According to HSE06, a sheet of PbAt2 (two layers, turned 180°, At over Pb) has a calculated bandgap of 2.48 eV. At the HISS level, Y2GaSn2 (space group Immm) shows a calculated bandgap of 0.00 eV. At the HSE06 level, Cs3Rb3TeSe5 (space group P31m) (1 + 1 superlattice) shows a calculated bandgap of 1.73 eV. At the vdW-DF3-opt1 level, In2SeS (space group P2/m) (1 + 1 superlattice) (remark: doubtful: it relaxed to a cell whose proportions differ from the given one's by over 8%) shows a calculated bandgap of 0.54 eV. At the DD-RSH-CAM level, CsKNb2N4 (space group F-43m) shows a calculated bandgap of 2.91 eV. According to HSE06, Hf2CuPd (space group P4mm) (1 + 1 superlattice) has a calculated bandgap of 0.00 eV. According to r2SCAN, Ni2Al3 (space group I4/mmm) has a calculated bandgap of 0.00 eV. According to HSE06+D3(BJ), AcHFI (space group R3m) has a calculated bandgap of 4.70 eV. At the vdW-DF-cx level, TiAu2 (space group I4/mmm) shows a calculated bandgap of 0.00 eV. According to PBEsol, SrNiCuAu (space group Pm) (1 + 1 superlattice) has a calculated bandgap of 0.00 eV. According to optPBE-vdW, BaAuAs (space group P63/mmc) has a calculated bandgap of 0.00 eV. At the AM05 level, NiPtAuZn (space group P4/mmm) (1 + 1 superlattice) shows a calculated bandgap of 0.00 eV.